When ruthenium thermal ALD on the Ru(0001) surface by alternating RuF5 and NH3 pulses (doses: 10 Pa for 2 s then 100 Pa for 10 s, with 5 s purges) is calculated with a mean-field microkinetic model on r2SCAN+rVV10//rev-vdW-DF2 (worse than guessing on published processes) (remark: this model missed its lab check; no growth of Ru; that may be false, as this functional puts deposition too far uphill), the net Ru growth per cycle (300 °C) is 0.00 atoms/nm².